First-principles data

bond-breaking step SiH4* → SiH3* + H* on oxygen-precovered ruthenium (0001), 7.9 O nm⁻², lateral cell area: 1.02 nm²; optB88-vdW//rev-vdW-DF2 (remark: not checked against measurements; it may split as it lands); reaction energy (each species adsorbed separately) -0.06 eV
clean (110) facet of Mo, reaction [C5H4N]* + Mo(NtBu)2(NMe2)2 → NMe2* + [C5H4N]Mo(NtBu)2(NMe2)* (Mo(NtBu)2(NMe2)2 = bis(tert-butylimido)bis(dimethylamido)molybdenum) at a full inhibitor layer of pyridine (bound by pyridine → C5H4N* + ½ H2; 4.6 per nm²), less one molecule per cell,, slab cell with a surface area of 1.54 nm²; optB88-vdW//r2SCAN+rVV10 (remark: not checked against measurements); reaction energy (from the separated reactants to the adsorbed products) 1.11 eV